- a-SiO2 (4.1 OH/nm²), reaction O-H* + Ru(tmm)(CO)3 → O-Ru(CO)3(tmm·H)* (Ru(tmm)(CO)3 = tricarbonyl(trimethylenemethane)ruthenium) at a full inhibitor layer of 2,2,6,6-tetramethyl-3,5-heptanedione (enol) (bound by Hthd + OH* → C11H19O2* + H2O; 1.4 per nm²), less one molecule per cell,, slab cell with a surface area of 1.45 nm²: rev-vdW-DF2//r²SCAN+rVV10 (remark: not checked against measurements; one patch of a glass that a learned potential made; the slab has a lower form) transition-state energy referenced to the reactants at infinite separation 0.36 eV, surface reaction barrier starting from the adsorbed state 1.05 eV, transition-state energy difference between the inhibited and uninhibited surfaces (inhibited − uninhibited, each at its best site) 0.12 eV, ΔE_rxn (separated reactants → adsorbed products) -0.79 eV